First-principles data

DD-PBE0 on HSE06 geometries predicts that Tc at the Hf position in baddeleyite-type HfO2 (charge +2, spin 1/2, about C1 symmetry, nucleus: O with 1 Tc at 1.98 Å and 2 Hf at 2.10 to 2.12 Å, 1.98 Å from the atom with the most spin) has an isotropic part of the ¹⁷O hyperfine tensor of -0.14 MHz, an A_dip(¹⁷O) (A∥ = A_iso + 2A_dip) of -4.78 MHz, a ¹⁷O NQCC of -5.27 MHz and a net spin within the atom's Voronoi cell of 0.013 electrons.

PBEsol on HSE06 geometries predicts that a Hf–Mg defect pair (Hf_Al–Mg_Al) in theta-Al2O3 (charge -1, spin 1/2, on the Al site with 6 O at a mean 1.93 Å and the Al site with 6 O at a mean 1.93 Å, about C1 symmetry, nucleus: O with 2 Al at 1.75 to 1.82 Å and 1 Hf at 2.05 Å, 2.05 Å from the atom with the most spin) has an isotropic part of the ¹⁷O hyperfine tensor of -34.1 MHz, an A_dip(¹⁷O) (A∥ = A_iso + 2A_dip) of -7.59 MHz, a ¹⁷O NQCC of -1.20 MHz and a net spin within the atom's Voronoi cell of 0.074 electrons.

r²SCAN on HSE06 geometries gives F on O's site next to W on Hf's site in HfZrO4 in Pc (polar orthorhombic phase, Hf and Zr in alternate (001) planes, charge -1, spin 1, on the O site with 2 Hf and 1 Zr at a mean 2.11 Å, about C1 symmetry, nucleus: O with 1 W at 2.05 Å, 1 Hf at 2.11 Å and 2 Zr at 2.13 to 2.22 Å, 2.05 Å from the atom with the most spin) (remark: in a test radical the isotropic part was over 25% off the all-electron value) an isotropic part of the ¹⁷O hyperfine tensor of -1.68 MHz and an A_dip(¹⁷O) (A∥ = A_iso + 2A_dip) of 2.53 MHz.

HSE06 gives a N–Si defect pair (N_O–Si_Zr) in monoclinic ZrO2 (charge +2, spin 1/2, on the O site with 3 Zr at a mean 2.09 Å, about C1 symmetry, nucleus: O with 1 N at 1.36 Å and 2 Zr at 2.08 to 2.20 Å, 1.36 Å from the atom with the most spin) an isotropic part of the ¹⁷O hyperfine tensor of -18.9 MHz, an A_dip(¹⁷O) (A∥ = A_iso + 2A_dip) of -31.8 MHz, a ¹⁷O NQCC of -10.7 MHz, a ηQ of 0.16, a net spin within the atom's Voronoi cell of 0.175 electrons and a s contribution to the site's PAW-sphere spin magnetisation of 0.003 electrons.